First-principles data

formula & symmetry & theory & interband ε2 (0.5 eV) & interband ε2 (0.75 eV) & interband ε2 (1 eV) & interband ε2 (1.25 eV) & interband ε2 (1.5 eV) & interband ε2 (2 eV) \\
\hline
Zn5Al3 & Cmmm & r²SCAN & 111 & 27 & 11 & 6.3 & 5.0 & 16 \\